First-principles data

Crystal & Symmetry & Theory & ΔE$_{mix}$ vs. Fd$\bar{3}$m Ge and Fd$\bar{3}$m Si [meV per atom] \\
\hline
ordered Si$_{0.875}$Ge$_{0.125}$ & P$\bar{4}$3m & RPA@r²SCAN & -0.709 \\